Sn3Sb4 (P-43m, no. 215), (110) surface plane
functional: r2SCAN+rVV10
surface energy: 0.59 J/m²